{"formula": "Si(111) surface with each topmost Si atom capped by one CH3", "case": "surface Si atom (bonded to 3 Si, and to O of the adsorbate; 2.7 Å below the adsorbate-free surface's top heavy atom) beside reacted H2O2 (split into H2O (with no bond to the surface) and O (on Si)), coverage 0.87 per nm²", "xc": "r²SCAN ΔSCF on r²SCAN+rVV10 geometries", "remark": "other products may be lower", "core-level Si 2p3/2 binding energy (from the vacuum level of the adsorbate-free surface, calibrated to one measured line) [eV]": 103.60, "core-level Si 2p3/2 binding-energy shift (relative to the substrate's own line) [eV]": 0.55, "initial-state part of the Si 2p3/2 shift (relative to the substrate's own line) [eV]": 0.19, "final-state (screening) part of the Si 2p3/2 shift (relative to the substrate's own line) [eV]": 0.36}
{"formula": "α-cristobalite SiO2(101) with 4.9 single silanols per nm²", "case": "surface Si atom (bonded to 4 O; 2.3 Å below the surface's top heavy atom; one of 4 alike)", "xc": "PBEsol ΔSCF on r²SCAN+rVV10 geometries", "remark": "its lab check passed, but had no case like this", "core-level Si 2p3/2 binding energy (from the vacuum level, calibrated to one measured line) [eV]": 108.49, "core-level Si 2p3/2 binding-energy shift (relative to the substrate's own line) [eV]": 0.09}